Relaxed structures from a DFT study of a Ga vacancy near the interface of pseudomorphic Al0.25Ga0.75N on GaN(0001)

They can include metastable forms and reference structures, such as a clean host or a free molecule. Learned potentials proposed many of the starting structures, and made any amorphous part.

A periodic cell (Al20Ga139N160, charge -1, net moment 2 μB), relaxed in r2SCAN:
319
Lattice="12.7344 0 0 0 11.0283 0 0 0 25.7721" pbc="T T T"
N -0.001 1.84 0.712
N 3.183 1.838 0.668
N 6.366 1.84 0.711
N 9.55 1.839 0.665
N 1.589 4.595 0.713
N 4.776 4.594 0.711
N 7.957 4.595 0.707
N 11.143 4.595 0.71
N -0.001 7.353 0.666
N 3.183 7.354 0.712
N 6.367 7.352 0.663
N 9.55 7.354 0.707
N 1.593 10.109 0.713
N 4.773 10.108 0.712
N 7.96 10.109 0.71
N 11.14 10.109 0.71
Ga 1.596 0.922 1.336
Ga 4.77 0.922 1.336
Ga 7.963 0.922 1.334
Ga 11.136 0.922 1.335
Ga 3.183 3.671 1.336
Ga 6.367 3.677 1.345
Ga 9.549 3.672 1.333
Ga 12.733 3.677 1.347
Ga 1.586 6.437 1.336
Ga 4.78 6.437 1.334
Ga 7.954 6.436 1.332
Ga 11.146 6.437 1.333
Ga -0.001 9.185 1.335
Ga 3.183 9.191 1.348
Ga 6.367 9.184 1.334
Ga 9.55 9.19 1.345
N 1.592 0.921 3.292
N 4.772 0.921 3.292
N 7.96 0.921 3.29
N 11.14 0.921 3.291
N 3.183 3.675 3.292
N 6.366 3.677 3.297
N 9.55 3.675 3.289
N 12.733 3.677 3.299
N 1.589 6.435 3.292
N 4.776 6.435 3.291
N 7.956 6.435 3.289
N 11.143 6.435 3.29
N -0.001 9.189 3.291
N 3.182 9.191 3.3
N 6.366 9.188 3.29
N 9.55 9.191 3.297
Ga 3.183 1.838 3.935
Ga 6.367 1.838 3.93
Ga 9.55 1.839 3.933
Ga 12.733 1.838 3.931
Ga 1.591 4.596 3.931
Ga 4.774 4.596 3.93
Ga 7.959 4.596 3.929
Ga 11.14 4.596 3.929
Ga 3.183 7.352 3.931
Ga 6.367 7.353 3.933
Ga 9.55 7.352 3.929
Ga 12.733 7.353 3.934
Ga 1.59 10.11 3.931
Ga 4.776 10.11 3.931
Ga 7.957 10.11 3.929
Ga 11.142 10.11 3.93
N -0.001 1.838 5.884
N 3.182 1.838 5.886
N 6.366 1.839 5.883
N 9.55 1.839 5.884
N 1.591 4.596 5.884
N 4.774 4.596 5.884
N 7.958 4.596 5.882
N 11.141 4.596 5.883
N -0.001 7.353 5.885
N 3.182 7.353 5.884
N 6.366 7.353 5.885
N 9.55 7.353 5.882
N 1.59 10.11 5.885
N 4.775 10.11 5.884
N 7.958 10.11 5.883
N 11.142 10.11 5.883
Ga 1.59 0.919 6.527
Ga 4.775 0.92 6.526
Ga 7.958 0.92 6.525
Ga 11.141 0.92 6.526
Ga 3.182 3.677 6.525
Ga 6.367 3.677 6.525
Ga 9.55 3.677 6.525
Ga 12.733 3.677 6.526
Ga 1.59 6.434 6.526
Ga 4.774 6.434 6.526
Ga 7.959 6.434 6.525
Ga 11.141 6.434 6.525
Ga 3.182 9.191 6.526
Ga 6.366 9.191 6.526
Ga 9.55 9.191 6.525
Ga 12.733 9.191 6.526
N 1.59 0.919 8.478
N 4.774 0.92 8.476
N 7.958 0.921 8.474
N 11.141 0.92 8.476
N 3.181 3.676 8.476
N 6.366 3.677 8.476
N 9.549 3.678 8.474
N 12.733 3.677 8.478
N 1.59 6.434 8.476
N 4.774 6.434 8.476
N 7.958 6.434 8.473
N 11.141 6.434 8.474
N 3.182 9.191 8.479
N 6.366 9.191 8.476
N 9.55 9.191 8.476
N 12.733 9.191 8.476
Ga 3.182 1.839 9.119
Ga 6.367 1.838 9.121
Ga 9.549 1.84 9.12
Ga 12.732 1.838 9.122
Ga 1.591 4.596 9.121
Ga 4.773 4.595 9.118
Ga 7.959 4.597 9.121
Ga 11.139 4.597 9.121
Ga 3.182 7.352 9.12
Ga 6.368 7.352 9.119
Ga 9.549 7.352 9.121
Ga 12.732 7.353 9.12
Ga 1.588 10.11 9.123
Ga 4.775 10.111 9.12
Ga 7.958 10.113 9.12
Ga 11.142 10.111 9.122
N 3.182 1.838 11.067
N 6.366 1.837 11.07
N 9.549 1.841 11.065
N 12.733 1.836 11.072
N 1.592 4.597 11.071
N 4.77 4.595 11.066
N 7.96 4.598 11.067
N 11.138 4.598 11.068
N 3.181 7.351 11.069
N 6.368 7.352 11.066
N 9.55 7.351 11.067
N 12.732 7.354 11.066
N 1.588 10.11 11.074
N 4.775 10.112 11.07
N 7.957 10.115 11.067
N 11.144 10.112 11.07
Ga 1.59 0.92 11.718
Ga 4.775 0.922 11.719
Ga 7.96 0.924 11.721
Ga 11.137 0.921 11.721
Ga 3.182 3.675 11.717
Ga 6.369 3.68 11.71
Ga 9.547 3.679 11.726
Ga 12.729 3.679 11.707
Ga 1.586 6.435 11.718
Ga 4.775 6.432 11.709
Ga 7.963 6.432 11.728
Ga 11.139 6.435 11.726
Ga 3.183 9.19 11.707
Ga 6.369 9.192 11.71
Ga 9.549 9.189 11.711
Ga 12.729 9.188 11.722
N -0.001 3.676 13.648
N 6.361 3.68 13.641
N 9.546 9.196 13.641
N 1.621 0.934 13.673
N 4.742 0.935 13.672
N 7.988 0.946 13.675
N 11.11 0.94 13.672
N 3.179 3.638 13.672
N 9.551 3.647 13.667
N 4.803 6.446 13.66
N 11.172 6.45 13.666
N 1.56 6.451 13.672
N 7.931 6.451 13.673
N 3.184 9.187 13.651
N 6.37 9.161 13.661
N 12.731 9.154 13.676
Al 6.38 7.346 14.249
Al 3.182 1.835 14.278
Ga 12.73 1.84 14.293
Ga 6.367 1.851 14.301
Al 9.55 1.852 14.288
Ga 1.588 4.594 14.292
Ga 4.78 4.591 14.29
Ga 11.135 4.601 14.297
Ga 3.187 7.347 14.294
Al 12.724 7.348 14.287
Ga 1.589 10.104 14.295
Ga 4.78 10.106 14.293
Ga 7.965 10.113 14.293
Ga 11.132 10.108 14.303
Ga 7.955 4.61 14.358
Ga 9.538 7.352 14.359
N 6.183 7.458 16.111
N 3.177 1.831 16.172
N 9.568 1.833 16.177
N 0.011 1.883 16.248
N 7.905 4.423 16.225
N 1.562 4.573 16.248
N 4.794 4.562 16.247
N 11.179 4.578 16.248
N 0.024 7.346 16.176
N 3.184 7.377 16.25
N 9.68 7.487 16.225
N 1.628 10.087 16.25
N 4.742 10.086 16.249
N 7.998 10.109 16.248
N 6.341 1.847 16.254
N 11.134 10.127 16.255
Ga 1.594 0.918 16.848
Ga 7.97 0.942 16.842
Ga 3.178 3.661 16.849
Al 6.374 3.67 16.843
Ga 9.523 3.703 16.838
Al 12.728 3.683 16.845
Ga 1.583 6.431 16.85
Ga 11.11 6.448 16.838
Al 3.188 9.179 16.844
Al 9.565 9.191 16.841
Ga 12.727 9.175 16.842
Ga 4.761 0.914 16.851
Ga 11.144 0.938 16.851
Ga 4.779 6.4 16.865
Ga 6.397 9.207 16.863
N 0.002 3.677 18.742
N 6.352 3.663 18.746
N 3.184 9.186 18.741
N 9.557 9.211 18.745
N 1.624 0.936 18.811
N 4.734 0.934 18.814
N 7.992 0.942 18.81
N 11.117 0.944 18.816
N 3.18 3.635 18.812
N 9.56 3.632 18.81
N 1.561 6.448 18.812
N 4.799 6.445 18.815
N 11.188 6.449 18.81
N 0.002 9.151 18.809
N 6.367 9.164 18.814
N 7.926 6.453 19.021
Ga 0.001 1.848 19.41
Al 3.18 1.836 19.411
Ga 6.364 1.838 19.408
Al 9.554 1.84 19.404
Ga 1.585 4.59 19.41
Ga 4.781 4.584 19.414
Ga 7.954 4.564 19.371
Ga 11.145 4.595 19.403
Al 0.001 7.35 19.404
Ga 3.177 7.356 19.411
Al 6.337 7.37 19.402
Ga 9.576 7.373 19.369
Ga 1.596 10.104 19.406
Ga 4.764 10.108 19.411
Ga 7.972 10.112 19.41
Ga 11.143 10.113 19.407
N 3.182 1.838 21.303
N 9.552 1.836 21.301
N 0.003 7.353 21.3
N 6.355 7.359 21.303
N 0.002 1.878 21.374
N 6.364 1.872 21.373
N 1.559 4.576 21.374
N 4.805 4.575 21.376
N 7.924 4.567 21.364
N 11.177 4.576 21.371
N 3.182 7.39 21.373
N 9.558 7.396 21.363
N 1.626 10.09 21.37
N 4.74 10.09 21.373
N 7.992 10.092 21.373
N 11.114 10.093 21.372
Ga 7.956 6.435 21.944
Ga 1.597 0.922 21.971
Ga 4.768 0.923 21.971
Ga 7.966 0.924 21.969
Ga 11.137 0.924 21.969
Ga 3.181 3.668 21.972
Al 6.367 3.674 21.967
Ga 9.55 3.669 21.962
Al 12.733 3.677 21.972
Ga 1.583 6.437 21.97
Ga 4.778 6.435 21.972
Ga 11.148 6.438 21.962
Ga 0 9.183 21.968
Al 3.182 9.19 21.973
Ga 6.368 9.188 21.971
Al 9.553 9.191 21.965
N 1.626 0.939 23.931
N 4.739 0.939 23.932
N 7.993 0.94 23.93
N 11.108 0.94 23.93
N 3.182 3.635 23.932
N 9.55 3.636 23.927
N 0 3.676 23.868
N 6.366 3.676 23.865
N 1.556 6.453 23.931
N 4.809 6.453 23.931
N 7.923 6.454 23.917
N 11.178 6.454 23.927
N 0 9.15 23.93
N 3.183 9.19 23.868
N 6.366 9.151 23.93
N 9.551 9.191 23.864
Ga -0.001 1.843 24.529
Al 3.183 1.838 24.54
Ga 6.367 1.843 24.528
Al 9.55 1.84 24.537
Ga 1.587 4.593 24.53
Ga 4.779 4.592 24.529
Ga 7.955 4.596 24.521
Ga 11.145 4.594 24.525
Ga 3.183 7.356 24.53
Al 6.369 7.351 24.533
Ga 9.549 7.356 24.521
Al 12.733 7.352 24.537
Ga 1.594 10.107 24.53
Ga 4.771 10.107 24.53
Ga 7.963 10.108 24.527
Ga 11.138 10.107 24.527

A periodic cell (Al20Ga139N160, net moment 3 μB), relaxed in r2SCAN:
319
Lattice="12.7344 0 0 0 11.0283 0 0 0 25.7721" pbc="T T T"
N -0.001 1.841 0.715
N 3.182 1.839 0.67
N 6.366 1.841 0.714
N 9.55 1.839 0.669
N 1.589 4.595 0.715
N 4.776 4.595 0.714
N 7.956 4.596 0.711
N 11.143 4.595 0.714
N -0.001 7.353 0.669
N 3.183 7.355 0.714
N 6.367 7.353 0.666
N 9.549 7.355 0.711
N 1.592 10.109 0.715
N 4.773 10.109 0.714
N 7.96 10.109 0.713
N 11.14 10.109 0.714
Ga 1.596 0.923 1.34
Ga 4.769 0.923 1.339
Ga 7.963 0.923 1.339
Ga 11.136 0.923 1.339
Ga 3.183 3.671 1.339
Ga 6.367 3.678 1.349
Ga 9.549 3.672 1.338
Ga 1.586 6.437 1.339
Ga 4.78 6.437 1.338
Ga 7.953 6.437 1.337
Ga 11.146 6.437 1.338
Ga -0.001 9.185 1.339
Ga 6.366 9.185 1.338
Ga 9.55 9.191 1.349
Ga 12.733 3.677 1.351
Ga 3.183 9.191 1.351
N 1.593 0.921 3.295
N 4.772 0.921 3.294
N 7.96 0.921 3.294
N 11.14 0.921 3.294
N -0.001 3.677 3.302
N 3.183 3.675 3.295
N 6.366 3.677 3.301
N 9.55 3.675 3.293
N 1.589 6.435 3.295
N 4.776 6.435 3.294
N 7.956 6.435 3.293
N 11.143 6.435 3.293
N -0.001 9.189 3.294
N 3.183 9.191 3.302
N 6.366 9.189 3.293
N 9.55 9.191 3.301
Ga -0.001 1.838 3.932
Ga 3.183 1.839 3.935
Ga 6.366 1.838 3.931
Ga 9.55 1.839 3.934
Ga 1.592 4.596 3.932
Ga 4.774 4.596 3.931
Ga 7.959 4.597 3.931
Ga 11.141 4.596 3.931
Ga -0.001 7.353 3.935
Ga 3.183 7.352 3.932
Ga 6.366 7.353 3.934
Ga 9.55 7.352 3.931
Ga 1.59 10.111 3.932
Ga 4.775 10.11 3.932
Ga 7.957 10.11 3.931
Ga 11.142 10.11 3.931
N -0.001 1.838 5.887
N 3.183 1.839 5.888
N 6.366 1.838 5.886
N 9.55 1.839 5.888
N 1.591 4.596 5.886
N 4.774 4.596 5.886
N 7.959 4.596 5.886
N 11.142 4.596 5.886
N -0.001 7.353 5.888
N 3.183 7.353 5.886
N 6.367 7.353 5.888
N 9.55 7.353 5.886
N 1.591 10.11 5.887
N 4.775 10.11 5.886
N 7.958 10.11 5.886
N 11.142 10.11 5.886
Ga 1.591 0.919 6.525
Ga 4.775 0.92 6.523
Ga 7.958 0.92 6.522
Ga 11.142 0.92 6.523
Ga -0.001 3.677 6.523
Ga 3.182 3.677 6.523
Ga 6.366 3.677 6.523
Ga 9.55 3.677 6.523
Ga 1.591 6.434 6.523
Ga 4.774 6.434 6.523
Ga 7.959 6.434 6.523
Ga 11.142 6.434 6.523
Ga -0.001 9.191 6.524
Ga 3.183 9.191 6.523
Ga 6.366 9.192 6.523
Ga 9.55 9.191 6.523
N 1.591 0.919 8.479
N 4.774 0.92 8.477
N 7.958 0.92 8.476
N 11.142 0.92 8.477
N 0 3.676 8.479
N 3.182 3.676 8.477
N 6.366 3.676 8.479
N 9.55 3.677 8.476
N 1.591 6.433 8.477
N 4.774 6.434 8.477
N 7.959 6.434 8.477
N 11.142 6.434 8.477
N -0.001 9.191 8.478
N 3.182 9.191 8.48
N 6.366 9.192 8.477
N 9.55 9.191 8.479
Ga -0.001 1.837 9.116
Ga 3.183 1.838 9.114
Ga 6.366 1.837 9.115
Ga 9.55 1.838 9.112
Ga 1.592 4.596 9.116
Ga 4.773 4.596 9.113
Ga 7.96 4.596 9.113
Ga 11.142 4.596 9.113
Ga 0 7.353 9.113
Ga 3.182 7.352 9.115
Ga 6.367 7.353 9.111
Ga 9.551 7.352 9.113
Ga 1.59 10.11 9.117
Ga 4.775 10.111 9.115
Ga 7.957 10.112 9.113
Ga 11.144 10.111 9.115
N 0 1.835 11.072
N 3.183 1.838 11.067
N 6.366 1.835 11.07
N 9.55 1.838 11.065
N 1.594 4.597 11.071
N 4.771 4.596 11.067
N 7.961 4.597 11.069
N 11.142 4.596 11.067
N 0.001 7.353 11.065
N 3.182 7.351 11.07
N 6.367 7.353 11.065
N 9.551 7.351 11.069
N 1.589 10.11 11.073
N 4.776 10.112 11.07
N 7.957 10.114 11.068
N 11.145 10.112 11.071
Ga 1.593 0.919 11.711
Ga 4.773 0.92 11.712
Ga 7.96 0.923 11.712
Ga 11.14 0.921 11.711
Ga 0 3.676 11.699
Ga 3.183 3.674 11.71
Ga 6.365 3.677 11.695
Ga 9.552 3.675 11.706
Ga 1.59 6.435 11.711
Ga 4.774 6.433 11.704
Ga 7.958 6.434 11.703
Ga 11.145 6.433 11.706
Ga -0.001 9.188 11.712
Ga 3.184 9.19 11.701
Ga 6.367 9.192 11.705
Ga 9.55 9.193 11.696
N 0.001 3.675 13.646
N 6.364 3.68 13.639
N 3.185 9.188 13.649
N 9.546 9.194 13.64
N 1.622 0.935 13.671
N 4.744 0.937 13.671
N 7.989 0.943 13.672
N 11.11 0.938 13.671
N 3.182 3.639 13.67
N 9.554 3.644 13.662
N 4.806 6.447 13.66
N 11.174 6.448 13.662
N 1.561 6.451 13.671
N 7.93 6.451 13.669
N 6.37 9.159 13.661
N 12.731 9.154 13.673
Ga 0 1.838 14.286
Al 3.183 1.837 14.274
Ga 6.365 1.845 14.288
Al 9.55 1.844 14.275
Ga 1.591 4.595 14.286
Ga 4.775 4.595 14.285
Ga 7.959 4.606 14.28
Ga 11.143 4.596 14.283
Ga 3.187 7.35 14.289
Ga 9.542 7.348 14.28
Al 6.373 7.35 14.256
Al 12.731 7.351 14.274
Ga 1.592 10.106 14.289
Ga 4.779 10.107 14.289
Ga 7.959 10.113 14.286
Ga 11.137 10.109 14.288
N 6.212 7.443 16.119
N 3.178 1.837 16.169
N 9.558 1.837 16.171
N 0.004 1.875 16.244
N 6.354 1.869 16.246
N 7.927 4.38 16.186
N 1.56 4.576 16.244
N 4.794 4.573 16.244
N 11.184 4.573 16.242
N 0.008 7.35 16.17
N 3.178 7.382 16.246
N 9.724 7.49 16.186
N 1.623 10.088 16.246
N 4.742 10.096 16.246
N 7.988 10.108 16.245
N 11.116 10.105 16.246
Ga 1.597 0.918 16.849
Ga 7.962 0.938 16.85
Al 0.006 3.673 16.846
Al 3.185 9.185 16.845
Ga 12.732 9.181 16.848
Ga 4.76 0.92 16.852
Ga 11.144 0.93 16.853
Ga 3.175 3.666 16.851
Al 6.332 3.67 16.863
Ga 9.575 3.675 16.863
Ga 1.587 6.432 16.852
Ga 4.779 6.418 16.866
Ga 11.159 6.416 16.862
Ga 6.382 9.198 16.866
Al 9.542 9.227 16.863
N 0 3.676 18.738
N 6.355 3.672 18.745
N 3.181 9.19 18.738
N 9.55 9.204 18.745
N 1.623 0.938 18.807
N 4.737 0.94 18.809
N 7.99 0.943 18.809
N 11.112 0.94 18.809
N 3.18 3.638 18.809
N 9.559 3.634 18.81
N 4.797 6.449 18.813
N 11.184 6.449 18.81
N 1.557 6.451 18.808
N 6.363 9.166 18.813
N 12.733 9.152 18.807
N 7.928 6.452 18.985
Ga 0.001 1.846 19.415
Al 3.18 1.839 19.413
Ga 6.363 1.841 19.416
Al 9.552 1.836 19.414
Ga 1.585 4.592 19.415
Ga 4.776 4.592 19.422
Ga 7.954 4.574 19.392
Ga 11.15 4.591 19.42
Al 0.003 7.353 19.413
Ga 3.176 7.36 19.415
Al 6.342 7.368 19.399
Ga 9.567 7.369 19.392
Ga 1.596 10.106 19.412
Ga 4.762 10.111 19.415
Ga 7.962 10.112 19.421
Ga 11.141 10.111 19.416
N 3.181 1.839 21.302
N 9.551 1.837 21.302
N 0.001 7.354 21.301
N 6.357 7.359 21.299
N 0 1.878 21.372
N 6.364 1.875 21.373
N 1.557 4.577 21.372
N 4.805 4.577 21.376
N 7.925 4.569 21.368
N 11.176 4.577 21.374
N 3.18 7.392 21.372
N 9.557 7.395 21.367
N 1.623 10.091 21.37
N 4.739 10.093 21.372
N 7.99 10.093 21.375
N 11.111 10.093 21.372
Ga 1.597 0.923 21.976
Ga 4.766 0.924 21.977
Ga 7.965 0.925 21.978
Ga 11.136 0.924 21.977
Al 0 3.677 21.978
Ga 3.18 3.669 21.978
Al 6.365 3.676 21.975
Ga 9.55 3.669 21.975
Ga 1.584 6.438 21.977
Ga 4.778 6.438 21.976
Ga 7.952 6.438 21.956
Ga 11.149 6.439 21.974
Ga 0 9.184 21.976
Al 3.181 9.191 21.977
Ga 6.365 9.187 21.976
Al 9.551 9.193 21.974
N 1.625 0.94 23.932
N 4.739 0.94 23.933
N 7.993 0.941 23.933
N 11.107 0.94 23.932
N 3.182 3.636 23.933
N 9.55 3.637 23.931
N -0.001 3.677 23.87
N 6.365 3.677 23.868
N 1.556 6.454 23.932
N 4.808 6.454 23.931
N 7.923 6.455 23.92
N 11.177 6.454 23.931
N -0.001 9.151 23.931
N 3.182 9.191 23.869
N 6.366 9.152 23.931
N 9.55 9.192 23.867
Ga -0.001 1.843 24.535
Al 3.182 1.839 24.544
Ga 6.366 1.844 24.535
Al 9.55 1.839 24.543
Ga 1.587 4.594 24.536
Ga 4.778 4.594 24.534
Ga 7.954 4.596 24.53
Ga 11.145 4.594 24.534
Al -0.001 7.353 24.543
Ga 3.182 7.358 24.535
Al 6.368 7.352 24.539
Ga 9.548 7.357 24.53
Ga 1.594 10.108 24.535
Ga 4.77 10.108 24.535
Ga 7.962 10.108 24.534
Ga 11.138 10.108 24.534

A periodic cell (Al20Ga139N160, charge +1, net moment 4 μB), relaxed in r2SCAN:
319
Lattice="12.7344 0 0 0 11.0283 0 0 0 25.7721" pbc="T T T"
N -0.001 1.841 0.717
N 3.183 1.839 0.671
N 6.366 1.841 0.718
N 9.55 1.839 0.672
N 1.589 4.595 0.717
N 4.776 4.595 0.717
N 7.956 4.596 0.716
N 11.143 4.595 0.717
N -0.001 7.353 0.671
N 3.183 7.355 0.717
N 6.367 7.353 0.67
N 9.549 7.355 0.716
N 1.592 10.109 0.716
N 4.773 10.109 0.717
N 7.96 10.109 0.717
N 11.14 10.109 0.717
Ga 1.596 0.923 1.343
Ga 4.769 0.923 1.344
Ga 7.963 0.923 1.344
Ga 11.136 0.923 1.344
Ga 3.182 3.671 1.344
Ga 9.549 3.671 1.344
Ga 1.585 6.437 1.344
Ga 4.78 6.437 1.344
Ga 7.953 6.437 1.344
Ga 11.146 6.438 1.344
Ga -0.001 9.185 1.344
Ga 6.366 9.185 1.344
Ga -0.001 3.677 1.355
Ga 6.366 3.677 1.355
Ga 3.182 9.191 1.356
Ga 9.55 9.191 1.355
N 1.592 0.921 3.297
N 4.772 0.921 3.297
N 7.96 0.921 3.297
N 11.139 0.921 3.297
N 3.182 3.675 3.297
N 6.366 3.677 3.304
N 9.549 3.675 3.297
N 12.733 3.677 3.304
N 1.589 6.435 3.297
N 4.776 6.435 3.297
N 7.956 6.435 3.297
N 11.143 6.435 3.297
N 3.182 9.191 3.304
N 6.366 9.189 3.297
N 9.549 9.191 3.304
N 12.733 9.189 3.297
Ga -0.001 1.838 3.933
Ga 3.182 1.839 3.937
Ga 6.366 1.838 3.933
Ga 9.55 1.839 3.937
Ga 1.591 4.597 3.933
Ga 4.773 4.597 3.934
Ga 7.959 4.597 3.934
Ga 11.141 4.597 3.934
Ga -0.001 7.353 3.937
Ga 3.182 7.352 3.933
Ga 6.366 7.353 3.937
Ga 9.55 7.352 3.934
Ga 1.59 10.111 3.933
Ga 4.775 10.111 3.934
Ga 7.957 10.111 3.934
Ga 11.142 10.111 3.933
N -0.001 1.839 5.888
N 3.182 1.839 5.89
N 6.366 1.839 5.888
N 9.55 1.839 5.89
N 1.591 4.596 5.888
N 4.774 4.596 5.889
N 7.958 4.597 5.889
N 11.141 4.596 5.889
N -0.001 7.353 5.89
N 3.183 7.353 5.888
N 6.366 7.353 5.891
N 9.55 7.353 5.889
N 1.59 10.111 5.888
N 4.775 10.11 5.888
N 7.958 10.11 5.889
N 11.142 10.11 5.888
Ga 1.59 0.92 6.522
Ga 4.774 0.92 6.521
Ga 7.957 0.92 6.52
Ga 11.142 0.92 6.521
Ga -0.001 3.677 6.521
Ga 3.182 3.677 6.521
Ga 6.366 3.677 6.521
Ga 9.55 3.678 6.522
Ga 1.591 6.434 6.521
Ga 4.774 6.434 6.522
Ga 7.958 6.434 6.522
Ga 11.141 6.434 6.522
Ga -0.001 9.192 6.521
Ga 3.182 9.191 6.521
Ga 6.366 9.192 6.522
Ga 9.55 9.191 6.522
N 1.59 0.919 8.478
N 4.774 0.92 8.477
N 7.957 0.921 8.476
N 11.142 0.92 8.477
N 0 3.676 8.479
N 3.181 3.676 8.477
N 6.366 3.677 8.481
N 9.549 3.677 8.479
N 1.59 6.433 8.477
N 4.774 6.435 8.479
N 7.958 6.434 8.48
N 11.141 6.435 8.479
N -0.001 9.192 8.477
N 3.181 9.192 8.479
N 6.365 9.191 8.479
N 9.55 9.191 8.481
Ga -0.001 1.838 9.111
Ga 3.182 1.839 9.108
Ga 6.365 1.836 9.108
Ga 9.55 1.838 9.106
Ga 1.592 4.596 9.11
Ga 4.771 4.595 9.106
Ga 7.959 4.596 9.109
Ga 11.142 4.596 9.107
Ga 0 7.354 9.106
Ga 3.18 7.353 9.108
Ga 6.365 7.353 9.107
Ga 9.55 7.352 9.109
Ga 1.589 10.111 9.111
Ga 4.773 10.112 9.108
Ga 7.957 10.113 9.106
Ga 11.144 10.112 9.109
N 0 1.836 11.07
N 3.181 1.839 11.065
N 6.365 1.834 11.068
N 9.55 1.837 11.063
N 1.593 4.597 11.069
N 4.769 4.595 11.065
N 7.96 4.597 11.073
N 11.142 4.596 11.065
N 0.001 7.354 11.063
N 3.18 7.352 11.067
N 6.366 7.354 11.07
N 9.55 7.351 11.074
N 1.588 10.111 11.071
N 4.773 10.113 11.067
N 7.956 10.116 11.065
N 11.146 10.113 11.068
Ga 1.592 0.92 11.704
Ga 4.77 0.921 11.701
Ga 7.959 0.923 11.702
Ga 11.142 0.922 11.702
Ga 0.001 3.676 11.691
Ga 3.18 3.674 11.703
Ga 6.36 3.674 11.683
Ga 9.556 3.672 11.693
Ga 1.589 6.434 11.701
Ga 4.768 6.431 11.69
Ga 7.958 6.435 11.69
Ga 11.149 6.432 11.694
Ga 0 9.19 11.703
Ga 3.181 9.191 11.692
Ga 6.365 9.198 11.69
Ga 9.55 9.198 11.683
N 0 3.676 13.643
N 6.359 3.676 13.633
N 3.183 9.189 13.645
N 9.548 9.198 13.634
N 1.621 0.936 13.668
N 4.742 0.938 13.666
N 7.988 0.942 13.669
N 11.111 0.939 13.667
N 3.181 3.64 13.668
N 9.556 3.641 13.657
N 4.799 6.446 13.653
N 11.177 6.447 13.657
N 1.56 6.451 13.666
N 7.928 6.452 13.686
N 6.368 9.165 13.653
N 12.732 9.154 13.669
Ga 7.959 4.592 14.242
Al 6.357 7.359 14.211
Ga 9.554 7.355 14.242
Ga 0.001 1.838 14.278
Al 3.18 1.838 14.267
Ga 6.362 1.839 14.275
Al 9.552 1.84 14.264
Ga 1.591 4.595 14.278
Ga 4.771 4.594 14.274
Ga 11.145 4.594 14.273
Al 0 7.353 14.264
Ga 3.181 7.351 14.275
Ga 1.591 10.109 14.28
Ga 4.773 10.111 14.275
Ga 7.958 10.114 14.275
Ga 11.143 10.113 14.276
N 6.157 7.474 16.092
N 3.179 1.837 16.165
N 9.557 1.831 16.165
N 0.005 1.876 16.239
N 6.356 1.861 16.239
N 7.928 4.323 16.163
N 1.56 4.577 16.239
N 4.796 4.574 16.241
N 11.183 4.573 16.239
N 0.011 7.353 16.164
N 3.176 7.386 16.238
N 9.773 7.517 16.163
N 1.624 10.09 16.241
N 4.739 10.096 16.238
N 7.989 10.103 16.241
N 11.123 10.106 16.239
Ga 1.597 0.919 16.847
Ga 7.962 0.937 16.85
Al 0.011 3.671 16.844
Ga 3.17 3.662 16.849
Ga 0.004 9.185 16.848
Al 3.181 9.188 16.843
Ga 4.753 0.921 16.85
Ga 11.152 0.931 16.851
Al 6.31 3.646 16.866
Ga 9.597 3.653 16.867
Ga 1.587 6.429 16.85
Ga 4.747 6.407 16.871
Ga 11.189 6.408 16.867
Ga 6.374 9.229 16.871
Al 9.553 9.257 16.866
N -0.001 3.677 18.735
N 6.356 3.674 18.742
N 3.182 9.19 18.734
N 9.548 9.202 18.742
N 1.624 0.939 18.803
N 4.737 0.94 18.805
N 7.991 0.941 18.805
N 11.112 0.94 18.805
N 3.181 3.639 18.805
N 9.559 3.634 18.809
N 4.798 6.449 18.811
N 11.184 6.448 18.809
N 1.557 6.45 18.804
N -0.001 9.151 18.803
N 6.364 9.164 18.811
N 7.928 6.452 19.044
Ga 0.003 1.846 19.418
Al 3.179 1.84 19.415
Ga 6.362 1.836 19.422
Al 9.554 1.831 19.418
Ga 7.954 4.547 19.418
Ga 1.585 4.591 19.419
Ga 4.772 4.59 19.43
Ga 11.155 4.589 19.429
Al 0.008 7.355 19.417
Ga 3.171 7.363 19.42
Al 6.318 7.381 19.426
Ga 9.591 7.382 19.417
Ga 1.596 10.108 19.415
Ga 4.756 10.114 19.42
Ga 7.963 10.113 19.43
Ga 11.147 10.114 19.421
N 3.182 1.839 21.3
N 9.551 1.838 21.301
N 0.001 7.353 21.3
N 6.359 7.358 21.308
N 0 1.877 21.37
N 6.365 1.875 21.372
N 1.558 4.577 21.371
N 4.805 4.576 21.376
N 7.925 4.569 21.375
N 11.176 4.577 21.375
N 3.181 7.391 21.371
N 9.557 7.395 21.374
N 1.624 10.091 21.368
N 4.74 10.092 21.371
N 7.991 10.093 21.376
N 11.11 10.092 21.371
Ga 1.597 0.923 21.981
Ga 4.764 0.925 21.984
Ga 7.965 0.927 21.986
Ga 11.138 0.925 21.983
Al 0.001 3.675 21.984
Ga 3.179 3.667 21.984
Al 6.361 3.673 21.986
Ga 9.555 3.665 21.986
Ga 1.583 6.437 21.983
Ga 4.773 6.435 21.988
Ga 7.952 6.438 21.977
Ga 11.155 6.437 21.986
Ga 0.001 9.184 21.982
Al 3.18 9.192 21.982
Ga 6.365 9.192 21.988
Al 9.552 9.198 21.985
N 1.625 0.94 23.932
N 4.739 0.94 23.933
N 7.993 0.941 23.934
N 11.107 0.94 23.933
N 3.182 3.637 23.934
N 9.55 3.637 23.934
N -0.001 3.677 23.871
N 6.365 3.677 23.871
N 1.556 6.454 23.933
N 4.808 6.454 23.935
N 7.923 6.454 23.928
N 11.177 6.454 23.934
N -0.001 9.151 23.932
N 3.182 9.191 23.87
N 6.366 9.152 23.935
N 9.55 9.192 23.871
Ga 0 1.843 24.541
Al 3.182 1.839 24.549
Ga 6.365 1.843 24.543
Ga 1.587 4.594 24.542
Ga 4.777 4.593 24.542
Ga 7.954 4.594 24.541
Ga 11.147 4.593 24.542
Al 0 7.354 24.549
Ga 3.181 7.359 24.542
Al 6.367 7.353 24.548
Ga 9.549 7.358 24.54
Ga 1.595 10.108 24.54
Ga 4.768 10.108 24.542
Ga 7.962 10.109 24.542
Ga 11.139 10.108 24.541
Al 9.55 1.838 24.55
